First-principles data

With r²SCAN+rVV10 with HSE06 band edges, we obtain for As on Al's site in Ba3Al3As5 (R-3c) (site 36f at 0.03 0.48 0.05) a no. of unpaired electrons for defect charge +2 of 0.00, a no. of unpaired electrons for defect charge +1 of 1, a no. of unpaired electrons for defect charge 0 of 0.00, a no. of unpaired electrons for defect charge -1 of 1 and a no. of unpaired electrons for defect charge -2 of 0.00.